Simulation summary

| formula | space group | system | functional | remark | result |
|---|---|---|---|---|---|
| α-quartz SiO$_{2}$ | P3$_{2}$21, no. 154 | C atom occupying a Si lattice site, net spin moment: 1 μB for charge +1, 0 μB for charge 0 | DFT-HSE06 | such energies were too low in their lab check | vertical emission energy if radiative (electron capture at charge +1) 4.08 eV; vertical photoionization energy (hole release from charge +1) 3.74 eV |
| diamond cubic Si | Fd$\bar{3}$m, no. 227 | Ge-vacancy complex, net spin moment: 0 μB for charge +2, 1 μB for charge +1 | DFT-HSE06 | such energies were too low in their lab check | vertical emission energy if radiative (electron capture at charge +2) 0.96 eV; vertical photoionization energy (hole release from charge +2) 0.18 eV |